Calculated properties

crystal & space group & system & theory & quadrupole coupling eQVzz/h of ⁶⁹Ga [MHz] & net spin on the atom (in its Voronoi cell) [electrons] \\
\hline
wurtzite GaN & P6$_{3}$mc & Zn substitutional on Ga neighboring a Mn substitutional on Ga, charge +1, spin 1, about Cs symmetry, nucleus: Ga with 4 N at 1.92 to 2.02 Å, 3.19 Å from the atom with the most spin, mean of 2 alike & DD-PBE0 on HSE06 geometries & 26.7 & 0.009 \\